First-principles data

- F$_{6}$NaPdTl$_{2}$ (I4/mmm, no. 139): PBEsol average volume per atom 15.6 Å^3/atom
- AlGa$_{3}$Pd$_{2}$Sc$_{3}$ (P$\bar{6}$, no. 174): HSE06 average volume per atom 17.6 Å^3/atom
- Ir$_{4}$V$_{3}$W (Imm2, no. 44): r2SCAN average volume per atom 14.0 Å^3/atom
- IrInO4 (P21/c): r2SCAN average volume per atom 11.7 Å^3/atom
- Li$_{2}$SSeSiTe$_{2}$Zn (P1, no. 1): WC average volume per atom 23.9 Å^3/atom
- Ba5SrS6 (C2/m): HSE06 average volume per atom 32.0 Å^3/atom
- AlGa$_{4}$Ir (I4/mcm, no. 140): r2SCAN average volume per atom 16.6 Å^3/atom
- Al$_{5}$As$_{4}$GaN$_{2}$ (Cm, no. 8): r2SCAN average volume per atom 18.3 Å^3/atom
- Ca$_{3}$O$_{8}$V$_{2}$ (R$\bar{3}$m, no. 166): r2SCAN average volume per atom 12.8 Å^3/atom
- Cl$_{6}$Na$_{2}$Pd (R$\bar{3}$, no. 148): r²SCAN+D3(BJ) average volume per atom 22.9 Å^3/atom
- Pd2Co2Ni2Ge3 (Amm2): SevenNet-0 (machine-learned potential) average volume per atom 13.2 Å^3/atom
- CoMg$_{2}$RhSb$_{2}$ (Ibam, no. 72): MACE-MPA-0 (machine-learned potential) average volume per atom 19.0 Å^3/atom